Computed values

## K$_{3}$LuH$_{2}$F$_{4}$ (C2/m)
B3PW91 results
calculated energy band gap: 6.0 eV

## Li$_{3}$AgI$_{4}$ (Amm2)
PBEsol+U results
calculated energy band gap: 2.7 eV